DFT results

We ran r²SCAN on Al substituting for Ga in Mo2Ga2C (P63/mmc) (1 in 16) and found that its unit-cell parameter a is 3.038 angstrom, its unit-cell parameter c is 18.04 angstrom, its average nearest-neighbor distance at the 10-coordinate dopant site is 2.889 angstrom and its change in cell volume per atom is -0.063 %. When the InAl$_{2}$P$_{3}$ (0 1 0) surface (Cc) (17.8-Å-thick slab) is calculated with r²SCAN, the electron affinity χ is 4.1 eV. When $\mathrm{C_{O}}$ in scheelite lutetium orthovanadate (1/16 substitution) is calculated with r²SCAN, the unit-cell parameter a is 5.007 angstrom, the unit-cell parameter c is 11.01 angstrom, the mean nearest-neighbor distance d$_{NN}$ of the dopant site is 1.876 angstrom and the change in cell volume per atom is 1.694 %. We ran MEAM (force field) on Co4Ni (I4/m) and found that its c$_{44}$ is 101.6 GPa, its Hill-averaged Poisson ratio is 0.313, its isotropic aggregate V$_{P}$ is 5.950 km s⁻¹, its aggregate shear-wave velocity V$_{S}$ is 3.102 km s⁻¹ and its Debye characteristic temperature from elastic data is 464.0 K. When the WRh (1 0 0) surface (Pmma) (13.2-Å-thick slab) is calculated with DFT-LDA, the density of electronic states g(E) within roughly 0.2 eV on either side of the Fermi level is 0.758 states/eV per atom. We ran GGA-PBEsol on $\mathrm{Nb_{Hf}}^{0}$ in HfNbMo$_{2}$N$_{4}$ (P3m1) (32-atom supercell, referenced to the pure elements) and found that its defect formation enthalpy ΔH$_{f}$ is 0.8 eV. When the GaAlN$_{2}$ (1 0 0) surface (Pna2$_{1}$) (8.2-Å-thick slab) is calculated with EV93, the E$_{vac}$ − E$_{VBM}$ is 5.1 eV. We ran MGGAC on Sc$_{3}$SnO (P4/mbm) and found that its density of electronic states g(E) within roughly 0.2 eV on either side of the Fermi level is 0.606 states/eV per atom. When a neutral Fe vacancy (site 2 of 3) in Fe3PdNi4 (Pmma) (32-atom cell) is calculated with r²SCAN, the density of electronic states g(E) within roughly 0.4 eV on either side of the Fermi level is 0.647 states/eV per atom, the spin polarisation near the Fermi level is -57.48 %, the total magnetization of the cell is 45.66 Bohr magnetons and the maximum site-projected spin moment is 3.262 Bohr magnetons. When Pt$_{3}$Ni$_{3}$Ge$_{4}$ (Amm2) is calculated with TM, the density of electronic states g(E) within roughly 0.4 eV on either side of the Fermi level is 0.415 states/eV per atom. When the RbNaO (1 0 0) surface (P4/nmm) (8.1-Å-thick slab) is calculated with HLE17, the E$_{vac}$ − E$_{VBM}$ is 2.5 eV. When a (11$\bar{2}$0)-oriented slab of LiZrSe$_{2}$ (approximately 11 Å thick) is calculated with MGGAC, the density of electronic states g(E) within roughly 0.2 eV on either side of the Fermi level is 0.323 states/eV per atom. When RbCo$_{2}$Se$_{2}$ (I4/mmm) is calculated with PBEsol+SOC, the magnetization M is 0.3 μB per atom. We ran SOGGA11-X on Fe substituting for Li (site 1 of 3) in Li7TaO6 (R3) (1 in 28) and found that its calculated electronic gap between occupied and empty levels is 3.236 eV, its total magnetization of the cell is 3 Bohr magnetons and its maximum site-projected spin moment is 2.980 Bohr magnetons. We ran optB88-vdW on $\mathrm{Ta_{Mo}}^{0}$ in TaMoS$_{3}$Se (P$\bar{3}$m1) (36-atom supercell, referenced to the pure elements) (remark: doubtful: it includes the strain energy of another functional's geometry) and found that its defect formation enthalpy ΔH$_{f}$ is -0.8 eV. When AuIn$_{4}$Sb (R$\bar{3}$m) is calculated with GGA-PBEsol, the minimum optical phonon frequency ω$_{min}$ at the Γ point (imaginary modes negative) is 26.43 1/cm. We ran HSE on InGa3AlP5 (Imm2) and found that its calculated maximum gap around the Fermi energy is 2.113 eV and its calculated electronic gap between occupied and empty levels is 2.113 eV. We ran GGA-PBEsol on $\mathrm{Nb_{Ta}}$ (site 1 of 3) in Ta$_{3}$Si$_{5}$C$_{8}$ (P3m1) (11.1% Nb doping) and found that its density of electronic states g(E) within roughly 0.4 eV on either side of the Fermi level is 0.317 states/eV per atom. When In$_{4}$Al$_{3}$As$_{4}$Sb$_{3}$ (Cm) is calculated with HSE12, the calculated maximum gap around the Fermi energy is 0.244 eV and the calculated electronic gap between occupied and empty levels is 0.244 eV. We ran HISS on the (100) surface of Zr2Sn (Pnma) (11.8 Å film) and found that its WF is 3.6 eV. When $\mathrm{Se_{S}}$ (site 2 of 2) in silver aluminum sulfide (Pna2$_{1}$) (1/16 substitution) is calculated with r²SCAN, the unit-cell parameter a is 6.628 angstrom, the b-axis lattice constant is 8.028 angstrom, the unit-cell parameter c is 6.469 angstrom, the average nearest-neighbor distance at the 4-coordinate dopant site is 2.524 angstrom and the change in cell volume per atom is 0.939 %. We ran r2SCAN+SOC on the (010) surface of CdZn2STe2 (Imm2) (12.8 Å film) (remark: doubtful: it includes the strain energy of another functional's geometry) and found that its surface energy γ is 0.3 J m-2. When $\mathrm{Ag_{Cu}}$ in MoNiCuAl (P4mm) (25% Ag doping) is calculated with GGA-PBEsol, the unit-cell parameter a is 2.724 angstrom, the unit-cell parameter c is 6.989 angstrom, the average nearest-neighbor distance at the 12-coordinate dopant site is 2.724 angstrom and the change in cell volume per atom is 3.103 %. When Sc$_{3}$PdGaSn (I4/mmm) is calculated with WC, the density of electronic states g(E) within roughly 0.4 eV on either side of the Fermi level is 0.802 states/eV per atom.